{"formula": "YAu₂Si₂", "sg": "I4/mmm", "xc": "DFT (r2SCAN)", "energy of formation [eV per atom]": -0.6}
{"formula": "NaAgO₂", "sg": "C2/m", "xc": "hybrid DFT (HSE06)", "energy of formation [eV per atom]": -0.6}
{"formula": "potassium trichloride", "sg": "P3̄c1", "xc": "r²SCAN+rVV10", "energy of formation [eV per atom]": -1.3}
{"formula": "ZrOsP", "sg": "P6̄2m", "xc": "DFT (r2SCAN)", "energy of formation [eV per atom]": -1.0}
{"formula": "orthorhombic Y₂TiO₅", "xc": "DFT (r2SCAN)", "energy of formation [eV per atom]": -3.7}
{"formula": "Mn₂ThSe₄", "sg": "I422", "xc": "DFT (r2SCAN)", "energy of formation [eV per atom]": -1.3}
{"formula": "lead(II) oxide", "sg": "P2₁/m", "xc": "r²SCAN+rVV10", "energy of formation [eV per atom]": -1.3, "measured": "PbO (litharge, P4/nmm): formation enthalpy = -219 kJ/mol (298 K)"}
{"formula": "RbAs₄O₆Br", "sg": "R3m", "xc": "r²SCAN+rVV10", "energy of formation [eV per atom]": -1.4}
{"formula": "KNaNb2O6", "sg": "R3m", "xc": "DFT (r2SCAN)", "energy of formation [eV per atom]": -2.7}
{"formula": "ScPO4·2H2O", "sg": "P21/c", "xc": "DFT (r2SCAN)", "energy of formation [eV per atom]": -2.1, "measured": "formation enthalpy = -2421 kJ/mol for ScPO4(H2O)2, or -2.091 eV/atom (298 K)"}
{"formula": "TlPbLaCl₆", "sg": "P6̄", "xc": "r²SCAN+rVV10", "energy of formation [eV per atom]": -2.0}
{"formula": "ThPtHg₂", "sg": "F4̄3m", "xc": "DFT (r2SCAN)", "energy of formation [eV per atom]": -0.5}
{"formula": "beta-cadmium oxalate", "xc": "r²SCAN+rVV10", "energy of formation [eV per atom]": -1.3}
{"formula": "Na₂HfH₆", "sg": "P6̄2m", "xc": "DFT (r2SCAN)", "energy of formation [eV per atom]": -0.1}
{"formula": "PbSn₂Cl₆", "sg": "P2₁2₁2₁", "xc": "r²SCAN+rVV10", "energy of formation [eV per atom]": -1.3}
{"formula": "MgCdSn2P4", "sg": "P2221", "xc": "DFT (r2SCAN)", "energy of formation [eV per atom]": -0.3}
{"formula": "skutterudite SrPt₄Ge₁₂", "xc": "DFT (r2SCAN)", "energy of formation [eV per atom]": -0.4}
{"formula": "Nb4CoAl", "sg": "P4/mcc", "xc": "DFT (r2SCAN)", "energy of formation [eV per atom]": -0.1}
{"formula": "Ba₃Sc₂O₅S", "sg": "P4/mmm", "xc": "DFT (r2SCAN)", "energy of formation [eV per atom]": -3.3}
{"formula": "RbNbSeS₂", "sg": "Cmc2₁", "xc": "DFT (r2SCAN)", "energy of formation [eV per atom]": -1.2}
{"formula": "LiMgGaSn", "sg": "P4mm", "xc": "DFT (r2SCAN)", "energy of formation [eV per atom]": -0.2}
{"formula": "TiVRu2", "sg": "Fm-3m", "xc": "DFT (r2SCAN)", "energy of formation [eV per atom]": -0.5}
{"formula": "SI2", "sg": "P42nm", "xc": "r²SCANh", "energy of formation [eV per atom]": 0.1}
{"formula": "Rb3Zn3H2F7", "sg": "Pmmm", "xc": "r²SCAN+rVV10", "energy of formation [eV per atom]": -2.2}